Simulation summary

r²SCAN+U ΔSCF, scaled to measurement gives SrMgSi2O6 in C2/c an estimated energy of Eu²⁺'s lowest 4f-5d absorption of 3.04 eV.